DFT results

formula, symmetry, theory, result
Cs4BeSb2, R-3m, r2SCAN+rVV10, calculated direct band gap 1.60 eV; calculated electronic band gap Eg with SOC included 1.38 eV
Sr2IrAl, R3m, r2SCAN+rVV10, ρλ figure of merit along the worst transport axis 26.8 ×10⁻¹⁶ Ω m²